Calculated properties

| crystal | method | remark | result |
|---|---|---|---|
| rhombohedral Al2O3(01-12) with a cubic Ca3BiN(100) overlayer | r²SCAN+rVV10 | - | interface separation energy 1.77 J m-2; shortest distance across the interface 1.82 angstrom; interface dipole -1.04 eV |
| tetragonal MgF2(110) with a hexagonal CdS(10-10) overlayer | r²SCAN+rVV10 | - | interface separation energy 0.871 J m-2; shortest distance across the interface 2.29 angstrom; interface dipole -0.382 eV |
| trigonal Pr2O3(0001) with an orthorhombic AuSn4(001) overlayer | r²SCAN+rVV10 | this method failed a lab check: work of separation | interface separation energy 0.668 J m-2 |
| bcc Cr(110) with a hexagonal Mg(10-11) overlayer, lattice match 2 | r²SCAN+rVV10 | - | interface separation energy 2.67 J m-2; shortest distance across the interface 2.64 angstrom; work function difference (film minus the substrate) -0.909 eV |
| cubic AlP(110) with a TiSi2(021) [Cmcm] overlayer | r²SCAN+rVV10 | this method failed a lab check: work of separation | interface separation energy 1.37 J m-2 |
| trigonal CaCd2Sb2(10-11) with a tetragonal InGaSb2(001) [zincblende (100)] overlayer | r²SCAN+rVV10 | - | interface separation energy 0.642 J m-2; shortest distance across the interface 2.84 angstrom; interface dipole 0.302 eV |
| Fm-3m Cu(111) on P-3m1 CaCd2P2(0001) | r²SCAN+rVV10 | this method failed a lab check: work of separation | interface separation energy 1.43 J m-2 |
| Fm-3m RbF(100) on Ia-3 Sc2O3(110) | r²SCAN+rVV10 | - | interface separation energy 0.819 J m-2; shortest distance across the interface 2.08 angstrom; interface dipole -2.28 eV |